SnSSe (space group I4<sub>1</sub>md, #109), ε = +1.5% along [110], all other strain components zero | r2SCAN | average nearest-neighbour interatomic distance: 2.628 Å | shortest center-to-vertex distance in the S coordination polyhedron: 2.595 Å | distance from S to its farthest first-shell neighbor: 2.614 Å
ZnGaSbTe (space group R3m, #160) | WC | calculated energy band gap: 0.42 eV
ScIrGa<sub>2</sub> (space group Cmcm, #63), +3% uniaxial deformation along [010] | PET-OMat-S (machine-learned potential) | E(ε) − E(0): 5.518 meV atom⁻¹ | tension-positive uniaxial stress: 3.434 GPa
Sr2Mg4Bi3Sb (space group Amm2) | HSE06 | highest zone-center phonon frequency of the computed cell: 295.8 cm^-1 | alloy formation enthalpy from the I4/mmm parent compounds SrMg<sub>2</sub>Bi<sub>2</sub> and SrMg<sub>2</sub>Sb<sub>2</sub>: 1.102 meV atom⁻¹
Cd3Be2SeTe4 (space group I-4m2) | PBEsol (remark: without LO-TO splitting) | highest-frequency Γ mode without LO–TO splitting: 452 cm^-1
Ba<sub>2</sub>Ca<sub>8</sub>ZnCd (space group I4/mmm, #139) | optB88-vdW | formation energy from the elements: -0.09 eV per atom
RbHS (space group Cmcm, #63), pressurized to 1.5 GPa | r2SCAN | lattice parameter along the a axis: 4.898 Å | b-axis lattice constant: 6.720 Å | lattice parameter c: 8.586 Å | calculated density: 2.786 g cm⁻³ | average nearest-neighbour interatomic distance: 1.997 Å | shortest center-to-vertex distance in the Rb coordination polyhedron: 3.298 Å
InAl<sub>2</sub>NAs<sub>2</sub> (space group P3m1, #156), biaxially strained by +3% in the (0001) plane | LDA | E(ε) − E(0): 18.55 meV atom⁻¹ | direction-averaged in-plane stress σ<sub>ip</sub> (positive for tension): 4.793 GPa
GeBr2 (space group P212121) | rVV10 (remark: without LO-TO splitting) | highest-frequency Γ mode without LO–TO splitting: 159 cm^-1
Co<sub>2</sub>GaGe<sub>2</sub> (space group P-3m1, #164) | PET-OMat-S (machine-learned potential) (remark: without LO-TO splitting) | highest-frequency Γ mode without LO–TO splitting: 294 cm^-1
SrCaCdAsSb (space group Cmc2<sub>1</sub>, #36) | PET-OMat-S (machine-learned potential) | arithmetic mean of the Voigt and Reuss shear moduli: 21.57 GPa | Hill-averaged Young's modulus: 53.96 GPa | highest zone-center phonon frequency of the computed cell: 206.1 cm^-1 | ν<sub>VRH</sub>: 0.251 | polycrystalline longitudinal elastic wave velocity v<sub>l</sub>: 3.660 km s⁻¹ | transverse wave speed c<sub>T</sub> in a polycrystalline solid: 2.111 km s⁻¹
Ge<sub>2</sub>Si (space group P3m1, #156), biaxially strained by -0.75% in the (0001) plane | GFN1-xTB (tight binding) | cell volume per atom: 23.3 Å3/atom
ordered Hg<sub>0.5</sub>Mg<sub>0.5</sub>Se (space group Pmc2<sub>1</sub>, #26), biaxially strained by +2.4% in the (001) plane | r²SCAN0 | calculated E<sub>g</sub>^dir: 2.373 eV
CaZr<sub>2</sub>SO<sub>8</sub> (space group Cmmm, #65) | MS-B86bl | cell volume per atom: 11.7 Å3/atom
CsMgAgS<sub>2</sub> (space group Cmme, #67) | TASK (remark: doubtful) | direction-averaged hole mass m<sub>h</sub> (harmonic mean): 0.773 m_e
Ni<sub>2</sub>AgSb (space group Fm-3m, #225) | r2SCAN | minimum optical phonon frequency ω<sub>min</sub> at the Γ point (imaginary modes negative): 135.0 cm^-1